Calculated properties

compound & space group & case & theory & remark & isotropic hyperfine coupling constant of ¹⁷⁷Hf [MHz] & ¹⁷⁷Hf anisotropic hyperfine parameter b (A∥ = a + 2b) [MHz] \\
\hline
monoclinic HfO2 & P21/c & Nb on Hf's site next to Sc on Hf's site, charge +1, spin 1/2, about C1 symmetry, nucleus: Hf with 7 O at 2.03 to 2.23 Å, 2.15 Å from the atom with the most spin & DD-PBE0 on HSE06 geometries & the isotropic part lacks core polarization & -17.8 & -0.68 \\